formula & case & method & remark & result \\
\hline
SiO$_2$ on pseudomorphic Si$_{0.5}$Ge$_{0.5}$(001) with the in-plane lattice constant of Si & Si dangling bond (backed by two Si and one Ge, a centre of the Pb family) near the interface, 0.9 Å into the Si0.5Ge0.5 from interface 1, total charge 0, reaction: Si-H + H2O → Si-OH + H2 & HISS + transition-state theory with a kT/h prefactor & one path at one site in one model; the reactants have a lower arrangement; not checked against measurements & log10 of the zero-point-corrected forward rate per second (at 125 °C) -5.2; log10 of the zero-point-corrected forward rate per second (at 400 °C) 2.5 \\
intact O site in the near-interface region of Si$_4$O$_5$N$_2$ on Si(001) & 0.5 Å into the amorphous Si4O5N2 from interface 2, total charge +1, reaction: H in a bond of the channel → H on the interface's O & HISS + transition-state theory with a kT/h prefactor & one path at one site in one model; not checked against measurements & log10 of the zero-point-corrected forward rate per second (at 125 °C) -8.0; log10 of the zero-point-corrected forward rate per second (at 400 °C) 0.7; log10 of the zero-point-corrected reverse rate per second (at 125 °C) 0.1; log10 of the zero-point-corrected reverse rate per second (at 400 °C) 5.6 \\
a Ga dangling bond (backed by three As) near the interface of Al2O3 on In0.5Ga0.5As(110) & 0.8 Å into the In0.5Ga0.5As from interface 2, the lower (110) face of In0.5Ga0.5As against Al2O3, total charge 0, reaction: Ga-H → H in one of that atom's back bonds & HISS + transition-state theory with a kT/h prefactor & one path at one site in one model; the bonds that change differ from those named; not checked against measurements & log10 of the zero-point-corrected forward rate per second (at 125 °C) -7.6; log10 of the zero-point-corrected forward rate per second (at 400 °C) 1.0; log10 of the zero-point-corrected reverse rate per second (at 125 °C) 7.2; log10 of the zero-point-corrected reverse rate per second (at 400 °C) 9.8 \\
normal As–As bond in the vicinity of the GaAs(001)/Al$_2$O$_3$ interface (GaAs with As termination) & 1.0 Å into the GaAs from interface 1, the upper As-terminated (001) face of GaAs against Al2O3, total charge 0, reaction: among the atoms of As-As + HF, a step that breaks As-H and forms As-H & HISS + transition-state theory with a kT/h prefactor & one path at one site in one model; a more direct path may be much lower; not checked against measurements & log10 of the zero-point-corrected forward rate per second (at 125 °C) -11.0; log10 of the zero-point-corrected forward rate per second (at 400 °C) -1.0; log10 of the zero-point-corrected reverse rate per second (at 125 °C) -3.7; log10 of the zero-point-corrected reverse rate per second (at 400 °C) 3.3 \\
threefold-coordinated Si atom (O_3≡Si•) near the interface of SiO$_2$ on Si(001) (model 4) & 3.8 Å into the amorphous SiO2 from interface 1, total charge +1, reaction: Si-H + H on an anion → bare Si + H2 & HISS + transition-state theory with a kT/h prefactor & one path at one site in one model; the bonds that change differ from those named; the reactants have a lower arrangement; the same calculation in HSE06 missed its lab check & log10 of the zero-point-corrected forward rate per second (at 125 °C) 7.0; log10 of the zero-point-corrected forward rate per second (at 400 °C) 9.6 \\
an O vacancy near the interface of nitrided SiO2 on the polar faces of 4H-SiC & 2.1 Å into the amorphous SiO2 from interface 1, the Si face, (0001), of 4H-SiC against nitrided SiO2, total charge 0, reaction: Si-Si + HF → Si-F + H-Si & RPBE + transition-state theory with a kT/h prefactor & one path at one site in one model; an end point may not be fully relaxed; not checked against measurements & log10 of the zero-point-corrected forward rate per second (at 125 °C) 2.7; log10 of the zero-point-corrected forward rate per second (at 400 °C) 7.1; log10 of the zero-point-corrected reverse rate per second (at 125 °C) -22.1; log10 of the zero-point-corrected reverse rate per second (at 400 °C) -7.5 \\
ordinary O atom close to the interface between amorphous Al$_2$O$_3$ and the underlying SnO(001) & 2.7 Å into the amorphous Al2O3 from interface 1, total charge +1, reaction: O-H → H on another O, sought towards the channel's middle & HSE06+D3(BJ) + transition-state theory with a kT/h prefactor & one path at one site in one model; not checked against measurements & log10 of the zero-point-corrected forward rate per second (at 125 °C) 4.7; log10 of the zero-point-corrected forward rate per second (at 400 °C) 8.3; log10 of the zero-point-corrected reverse rate per second (at 125 °C) -13.4; log10 of the zero-point-corrected reverse rate per second (at 400 °C) -2.4 \\
O vacancy near the interface of SiO$_2$ on the polar faces of Al$_{0.25}$Ga$_{0.75}$N & 1.1 Å into the amorphous SiO2 from interface 2, the N face, (000-1), of Al0.25Ga0.75N against SiO2, total charge 0, reaction: Si-Si + H2O → Si-OH + H-Si & RPBE + transition-state theory with a kT/h prefactor & one path at one site in one model; the bonds that change differ from those named; an end point may not be fully relaxed; more than one step, with one saddle converged; the reactants have a lower arrangement; not checked against measurements & log10 of the zero-point-corrected forward rate per second (at 125 °C) -14.4; log10 of the zero-point-corrected forward rate per second (at 400 °C) -3.0 \\
Ge dangling bond with two Ge and one Si back-bond near the SiO$_2$/Si$_{0.25}$Ge$_{0.75}$(001) interface, the Si$_{0.25}$Ge$_{0.75}$ relaxed & 0.5 Å into the Si0.25Ge0.75 from interface 2, total charge 0, reaction: Ge-H + H′2 → Ge-H′ + HH′ & HSE06 + transition-state theory with a kT/h prefactor & one path at one site in one model; this method missed its lab check & log10 of the zero-point-corrected forward rate per second (at 125 °C) -24.1; log10 of the zero-point-corrected forward rate per second (at 400 °C) -8.7; log10 of the zero-point-corrected reverse rate per second (at 125 °C) -14.4; log10 of the zero-point-corrected reverse rate per second (at 400 °C) -3.0 \\
SiO2 on Si0.75Ge0.25(110) strained to Si & Si dangling bond (backed by three Si, a centre of the Pb family) near the interface, 0.7 Å into the Si0.75Ge0.25 from interface 2, total charge 0, reaction: Si-H → H in one of that atom's back bonds & RPBE + transition-state theory with a kT/h prefactor & one path at one site in one model; the same calculation in HSE06 missed its lab check & log10 of the zero-point-corrected forward rate per second (at 125 °C) -10.3; log10 of the zero-point-corrected forward rate per second (at 400 °C) -0.6 \\
dangling orbital on indium coordinated by two As and one O in the vicinity of the interface that Al$_2$O$_3$ forms with the In-terminated (001) surface of InAs & 0.7 Å into the InAs from interface 2, the lower cation-terminated (001) face of InAs against Al2O3, total charge 0, reaction: In• + NH3 → In-NH2 + H & r2SCAN+rVV10 + transition-state theory with a kT/h prefactor & one path at one site in one model; the released atom ends up bonded, not free; more than one step, with one saddle converged; a carrier stays in the bands, so the reacting atoms have another charge; not checked against measurements & log10 of the zero-point-corrected forward rate per second (at 125 °C) -12.6; log10 of the zero-point-corrected forward rate per second (at 400 °C) -1.9; log10 of the zero-point-corrected reverse rate per second (at 125 °C) 0.1; log10 of the zero-point-corrected reverse rate per second (at 400 °C) 5.6 \\
a Si dangling bond (backed by two Si and one O) near the interface of Al2O3 on Si(001) & 0.6 Å into the Si from interface 2, the lower (001) face of Si against Al2O3, total charge 0, reaction: Si-H → bare Si + H on a nearby anion & HSE06 + transition-state theory with a kT/h prefactor & one path at one site in one model; this method missed its lab check & log10 of the zero-point-corrected forward rate per second (at 125 °C) -13.2; log10 of the zero-point-corrected forward rate per second (at 400 °C) -2.3; log10 of the zero-point-corrected reverse rate per second (at 125 °C) 10.2; log10 of the zero-point-corrected reverse rate per second (at 400 °C) 11.6 \\